Crystal & Symmetry & Case & Method & Remark & Calculated photodiode band gap [eV] \\
\hline
orthorhombic Sm₂S₃ & Pnma & - & HSE06, without spin-orbit coupling & 4f levels left out & 1.36 \\
monoclinic Sn₃Cd₂O₈ & C2/m & - & HSE06, with r2SCAN's spin-orbit correction & - & 2.91 \\
monoclinic NaSbP₂S₆ & P2₁ & - & HSE06, with r2SCAN's spin-orbit correction & - & 2.86 \\
orthorhombic ScCuBaSe₃ & Cmcm & - & HSE06, with r2SCAN's spin-orbit correction & - & 1.41 \\
orthorhombic Ga₂CaS₄ & Cccm & - & HSE06, with r2SCAN's spin-orbit correction & - & 3.75 \\
orthorhombic CdMg₂Se₃ & Cmc2₁ & wavelength: 470, thickness: 500, diameter: 20, bias: 1.2, gap: HSE06, bands: semilocal & HSE06, with r2SCAN's spin-orbit correction & - & 2.86 \\
cubic BaPo & Fm3̄m & wavelength: 500, thickness: 2000, diameter: 50, bias: 3, gap: HSE06, bands: semilocal & HSE06, with r2SCAN's spin-orbit correction & - & 1.34 \\
ZrSn2Se4 & Pbam & - & HSE06, with r2SCAN's spin-orbit correction & - & 0.99 \\